Simulation summary

At the DFT-r2SCAN level, a Zn-for-Tl substitution (Zn_Tl) in cubic intermetallic BaMg2Tl [Fm-3m, #225] (on 1 of 8 sublattice sites) shows a substitution energy of 0.56 eV.